Calculated properties

NbSbO5 in Imma, temperature: 300 / HSE06 / κ_L along the highest-κ_L direction (BTE, HSE06, 300 K): 28.20 W/(m K) / average lattice thermal conductivity without isotope scattering at 300 K from the Boltzmann transport equation using HSE06: 16.67 W/(m K) / four-phonon scattering fraction for heat-carrying phonons at 300 K (BTE, HSE06): 8.0 % / phonon MFP at 50% of cumulative κ_L at 300 K from the HSE06 Boltzmann transport equation: 33.5 nm / phonon thermal conductivity along a at 300 K from the BTE with HSE06 force constants: 13.88 W/(m K) / b-axis lattice thermal conductivity at 300 K (HSE06, phonon BTE): 28.20 W/(m K)
AlGa3TeSe3 in P3m1 / r²SCAN+D4 / K_0: 28 GPa
Ag2LiSb in I4/mmm / PBEsol / G: 21 GPa / E-modulus: 56 GPa
CuBe4O5 in P42/mmc / r²SCAN+U, with HSE06's ε∞ / static dielectric constant κ: 7.2